First-principles data

HSE06+BSE predicts that SnZrO₃ (Amm2) has a reflectance R at λ = 589 nm of 20.40 % and a refractive index at 589 nm of 2.647.